Calculated properties

Mo(N(CH3)2)4 adsorbed on Mo(110) / optB88-vdW//rev-vdW-DF2 (remark: the same calculation in rev-vdW-DF2 missed its lab check on binding energies; some starts fell apart, so it may be short-lived) / harmonic free energy of adsorption at 10 Pa (200 °C) -2.24 eV / harmonic free energy of adsorption at 10 Pa (300 °C) -1.87 eV / harmonic free energy of adsorption at 10 Pa (400 °C) -1.51 eV
NHNH on Ir(111) / r2SCAN+rVV10//rev-vdW-DF2 (remark: the same calculation in rev-vdW-DF2 missed its lab check on binding energies) / harmonic free energy of adsorption at 10 Pa (200 °C) -1.09 eV / harmonic free energy of adsorption at 10 Pa (300 °C) -0.83 eV / harmonic free energy of adsorption at 10 Pa (400 °C) -0.57 eV
adsorbed cyclo-CH₂CH₂CH₂CH₂CH₂ on the (211) surface of rhodium / optB88-vdW//rev-vdW-DF2 (remark: the same calculation in rev-vdW-DF2 missed its lab check on binding energies) / harmonic free energy of adsorption at 10 Pa (200 °C) 0.37 eV / harmonic free energy of adsorption at 10 Pa (300 °C) 0.62 eV / harmonic free energy of adsorption at 10 Pa (400 °C) 0.86 eV
PH₃ adsorbed on Si-terminated t-MoSi₂(112) / RPBE//rev-vdW-DF2 (remark: the same calculation in rev-vdW-DF2 missed its lab check on binding energies) / harmonic free energy of adsorption at 10 Pa (200 °C) 0.88 eV / harmonic free energy of adsorption at 10 Pa (300 °C) 1.09 eV / harmonic free energy of adsorption at 10 Pa (400 °C) 1.31 eV
SiH3N(C(CH3)(NCH3))(CH3) adsorbed on Ru/Si-terminated CsCl-type RuSi(110) / optB88-vdW//rev-vdW-DF2 (remark: the same calculation in rev-vdW-DF2 missed its lab check on binding energies; some starts fell apart, so it may be short-lived) / harmonic free energy of adsorption at 10 Pa (200 °C) -0.68 eV / harmonic free energy of adsorption at 10 Pa (300 °C) -0.37 eV / harmonic free energy of adsorption at 10 Pa (400 °C) -0.05 eV
AlH₃(N(CH₃)₃)/W(110) / RPBE//rev-vdW-DF2 (remark: the same calculation in rev-vdW-DF2 missed its lab check on binding energies) / harmonic free energy of adsorption at 10 Pa (200 °C) -1.55 eV / harmonic free energy of adsorption at 10 Pa (300 °C) -1.28 eV / harmonic free energy of adsorption at 10 Pa (400 °C) -1.01 eV
Al(CH₃)₃ adsorbed on the Al/Ni-terminated NiAl(110) surface / optB88-vdW//rev-vdW-DF2 (remark: the same calculation in rev-vdW-DF2 missed its lab check on binding energies) / harmonic free energy of adsorption at 10 Pa (200 °C) 0.42 eV / harmonic free energy of adsorption at 10 Pa (300 °C) 0.69 eV / harmonic free energy of adsorption at 10 Pa (400 °C) 0.95 eV
SiH₂Cl₂ adsorbed at the Ni-terminated (100) face of δ-Ni₂Si, with axes b < a < c / optB88-vdW//rev-vdW-DF2 (remark: the same calculation in rev-vdW-DF2 missed its lab check on binding energies) / harmonic free energy of adsorption at 10 Pa (200 °C) -0.49 eV / harmonic free energy of adsorption at 10 Pa (300 °C) -0.24 eV / harmonic free energy of adsorption at 10 Pa (400 °C) 0.01 eV
CH3 adsorbed on Ru(0001) / r2SCAN+rVV10//rev-vdW-DF2 (remark: the same calculation in rev-vdW-DF2 missed its lab check on binding energies) / harmonic free energy of adsorption at 10 Pa (200 °C) -1.25 eV / harmonic free energy of adsorption at 10 Pa (300 °C) -1.00 eV / harmonic free energy of adsorption at 10 Pa (400 °C) -0.76 eV
CH₃ adsorbate on IrSi(011) with Si termination, indexed with axes b < a < c / optB88-vdW//rev-vdW-DF2 (remark: the same calculation in rev-vdW-DF2 missed its lab check on binding energies) / harmonic free energy of adsorption at 10 Pa (200 °C) -1.42 eV / harmonic free energy of adsorption at 10 Pa (300 °C) -1.19 eV / harmonic free energy of adsorption at 10 Pa (400 °C) -0.96 eV
CH2CHCHCHCCH adsorbed on Al-terminated θ-CuAl2(001) / optB88-vdW//rev-vdW-DF2 (remark: the same calculation in rev-vdW-DF2 missed its lab check on binding energies) / harmonic free energy of adsorption at 10 Pa (200 °C) -1.63 eV / harmonic free energy of adsorption at 10 Pa (300 °C) -1.30 eV / harmonic free energy of adsorption at 10 Pa (400 °C) -0.98 eV
Br adatom on Si-terminated TiSi(210) (lattice parameters b < c < a) / RPBE//rev-vdW-DF2 (remark: the same calculation in rev-vdW-DF2 missed its lab check on binding energies) / harmonic free energy of adsorption at 10 Pa (200 °C) -1.80 eV / harmonic free energy of adsorption at 10 Pa (300 °C) -1.60 eV / harmonic free energy of adsorption at 10 Pa (400 °C) -1.40 eV
Al(CH₃CH(CH₃)O)Cl₂(ads) on gamma-TiAl(110) (Al-terminated) / r2SCAN+rVV10//rev-vdW-DF2 (remark: the same calculation in rev-vdW-DF2 missed its lab check on binding energies; the slab's lower magnetic state isn't used) / harmonic free energy of adsorption at 10 Pa (200 °C) -1.36 eV / harmonic free energy of adsorption at 10 Pa (300 °C) -1.07 eV / harmonic free energy of adsorption at 10 Pa (400 °C) -0.79 eV
AlF₂I on Al-terminated Al₃Ti(110) / r2SCAN+rVV10//rev-vdW-DF2 (remark: the same calculation in rev-vdW-DF2 missed its lab check on binding energies) / harmonic free energy of adsorption at 10 Pa (200 °C) -1.14 eV / harmonic free energy of adsorption at 10 Pa (300 °C) -0.87 eV / harmonic free energy of adsorption at 10 Pa (400 °C) -0.60 eV
AlI adsorbed on the Al/Rh-terminated RhAl(110) surface / optB88-vdW//rev-vdW-DF2 (remark: the same calculation in rev-vdW-DF2 missed its lab check on binding energies) / harmonic free energy of adsorption at 10 Pa (200 °C) -1.79 eV / harmonic free energy of adsorption at 10 Pa (300 °C) -1.54 eV / harmonic free energy of adsorption at 10 Pa (400 °C) -1.30 eV
Br atom adsorbed on the N/Ti-terminated (100) surface of TiN / rev-vdW-DF2 (remark: this method missed its lab check on binding energies) / harmonic free energy of adsorption at 10 Pa (200 °C) -2.52 eV / harmonic free energy of adsorption at 10 Pa (300 °C) -2.32 eV / harmonic free energy of adsorption at 10 Pa (400 °C) -2.12 eV